{"formula": "alpha-Al2O3", "sg": "R-3c", "case": "C on O's site, charge -1, spin 1/2, about C2 symmetry, nucleus: Al with 6 O at 1.86 to 1.96 Å, 4.67 Å from the atom with the most spin, mean of 2 alike", "xc": "PBEsol on HSE06 geometries", "remark": "the isotropic part lacks core polarization", "isotropic component of the aluminum-27 hyperfine interaction [MHz]": 11.8, "axial part b of the aluminum-27 hyperfine interaction (A∥ = A_iso + 2b) [MHz]": 1.10}
{"formula": "AlN", "case": "C in an interstitial position, charge 0, spin 1, about Cs symmetry, nucleus: Al with 4 N at 1.81 to 1.87 Å, 2.81 Å from the atom with the most spin", "xc": "DFT-HSE06", "remark": "the ground state is unsure; the isotropic part lacks core polarization", "isotropic component of the aluminum-27 hyperfine interaction [MHz]": 40.2, "axial part b of the aluminum-27 hyperfine interaction (A∥ = A_iso + 2b) [MHz]": 3.90}